{"compound": "BaTe2", "space_group": "I4/mcm", "system": "(100) surface", "method": "r2SCAN+rVV10", "specific surface energy [J/m^2]": 0.55}
{"compound": "Ni5HfO4(BO3)2(010) surface", "space_group": "Pnma", "method": "r2SCAN+U", "specific surface energy [J/m^2]": 1.36}
{"compound": "C15 YIr2", "space_group": "Fd-3m", "system": "(100) surface", "method": "r2SCAN", "specific surface energy [J/m^2]": 2.16}
{"compound": "Sc3AgN(40-1) surface", "space_group": "C2/c", "method": "r2SCAN", "specific surface energy [J/m^2]": 1.65}
{"compound": "WAl(110) surface", "space_group": "Fd-3m", "method": "r2SCAN", "specific surface energy [J/m^2]": 2.33}
{"compound": "SrTi2Nb2O6(100) surface", "space_group": "P4/mmm", "method": "r2SCAN", "specific surface energy [J/m^2]": 1.31}
{"compound": "Ti2Ge(112) surface", "space_group": "I4/mcm", "method": "r2SCAN", "specific surface energy [J/m^2]": 1.96}
{"compound": "Nb7Al9", "space_group": "P4/mmm", "system": "(101) surface", "method": "r2SCAN", "specific surface energy [J/m^2]": 1.71}
{"compound": "CaB4", "space_group": "P4/mbm", "system": "(221) surface", "method": "r2SCAN", "specific surface energy [J/m^2]": 1.93}
{"compound": "YAg16In7B8S32(102) surface", "space_group": "I-4", "method": "r2SCAN", "specific surface energy [J/m^2]": 0.39}
{"compound": "hexagonal La2O3(01-12) surface", "method": "r2SCAN+rVV10", "specific surface energy [J/m^2]": 1.08}
{"compound": "Zr5GaSn3(10-10) surface", "space_group": "P63/mcm", "method": "r2SCAN", "specific surface energy [J/m^2]": 1.45}